DFT results

AgAuN2O6 (P2) | DFT (PBEsol) | shortest distance from N to its first shell of neighbours 1.249 Å | longest distance from N to its first shell of neighbours 1.328 Å